{"compound": "ordered Sn₀.₅Ge₀.₅Sb₂Te₄", "system": "atomically thin sheet, +2% in-plane biaxial strain", "method": "DFT-LDA", "hole effective mass (harmonic mean over directions) [m0]": 0.375, "strain energy Es [meV/atom]": 6.269, "average in-plane stress (tensile positive) [N/m]": 2.147}
{"compound": "Y₃Ga₈", "space_group": "Immm", "method": "DFT (PBEsol)", "N(E) within ~0.4 eV of EF [states/eV per atom]": 0.297}